Calculations on TiSi2O6 (space group C222) (-1.5% biaxial strain in the (100) plane) with DFT (PBEsol) yield a longest O bond length in the first coordination shell of 1.795 angstrom and a lattice strain perpendicular to the (100) planes of 1.558 %.

Calculations on ordered Zr$_{0.5}$Ti$_{0.5}$O$_{2}$ (space group Cm) (under biaxial strain of +3% in the (001) plane) with DFT (PBEsol) yield a longest O bond length in the first coordination shell of 2.490 angstrom and a lattice strain perpendicular to the (001) planes of -2.559 %.

With DFT (PBEsol), we obtain for ScNbO$_{4}$ (space group Pmn2$_{1}$) (-1% axial strain in the [001] direction) a longest O bond length in the first coordination shell of 2.136 angstrom and a mean transverse normal strain of 0.256 %.

With DFT (r2SCAN), we obtain for BaO$_{2}$ (space group Pnma) a longest O bond length in the first coordination shell of 1.468 angstrom.

Calculations on ordered Hf$_{0.25}$Ti$_{0.75}$O$_{2}$ (space group C222) (at 4 gigapascals) with DFT (PBEsol) yield a longest O bond length in the first coordination shell of 2.089 angstrom and a ΔV/V$_{0}$ of -2.082 %.

With DFT (PBEsol), we obtain for CaCH2O3Cl (space group C2/m) (-2% biaxial strain in the (001) plane) a longest O bond length in the first coordination shell of 1.261 angstrom and a lattice strain perpendicular to the (001) planes of 1.908 %.

Calculations on RuNbO$_{4}$ (space group Cmmm) (at 10 gigapascals) with DFT (PBE) yield a longest O bond length in the first coordination shell of 2.008 angstrom and a ΔV/V$_{0}$ of -4.385 %.

Calculations on La2SO6 (space group C2/c) (-0.8% biaxial strain in the (010) plane) with DFT (PBE) yield a longest O bond length in the first coordination shell of 2.466 angstrom and a lattice strain perpendicular to the (010) planes of 0.819 %.

Calculations on W2MoO9 (space group Cmmm) (+1.5% biaxial strain in the (100) plane) with DFT (PBEsol) yield a longest O bond length in the first coordination shell of 1.924 angstrom and a lattice strain perpendicular to the (100) planes of -0.441 %.

With DFT (PBEsol), we obtain for LiInSn2O6 (space group Pmm2) (-0.5% biaxial strain in the (001) plane) a longest O bond length in the first coordination shell of 2.284 angstrom and a lattice strain perpendicular to the (001) planes of 0.484 %.

With DFT (r2SCAN), we obtain for ScPb2NbO6 (space group Amm2) (-0.5% biaxial strain in the (001) plane) a longest O bond length in the first coordination shell of 2.391 angstrom and a lattice strain perpendicular to the (001) planes of 0.385 %.

With DFT (r2SCAN), we obtain for diopside (CaMgSi$_{2}$O$_{6}$) (space group C2/c) (under biaxial strain of -1% in the (001) plane) a longest O bond length in the first coordination shell of 1.689 angstrom and a lattice strain perpendicular to the (001) planes of 0.432 %.

With DFT (PBEsol), we obtain for TiSiO$_{4}$ (space group C2) (under biaxial strain of +2% in the (001) plane) a longest O bond length in the first coordination shell of 1.815 angstrom and a lattice strain perpendicular to the (001) planes of -2.173 %.

Calculations on MgSnO$_{2}$ (space group Imma) with PBE+D3(BJ) yield a longest O bond length in the first coordination shell of 2.222 angstrom.

Calculations on baddeleyite-type TaNO (+1.5% axial strain in the [100] direction) with DFT-LDA yield a longest O bond length in the first coordination shell of 2.128 angstrom and a mean transverse normal strain of -0.394 %.

With DFT (PBEsol), we obtain for ordered Ba$_{0.5}$Ca$_{0.5}$TiO$_{3}$ (space group Imm2) (under biaxial strain of +1% in the (001) plane) a longest O bond length in the first coordination shell of 1.991 angstrom and a lattice strain perpendicular to the (001) planes of -0.680 %.